r2SCAN+rVV10 run on CaTiO3-based perovskite alloy with 2 La on the Ca sublattice and 2 Al on the Ti sublattice per 8 formula units, one quasi-random cell, stress-free (remark: not checked against measurements; the perovskite cell's tilts and polarity may come from its cation order) finished: energy with respect to 0.75 CaTiO3 + 0.25 LaAlO3 in their perovskite phases = 55.7 meV per formula unit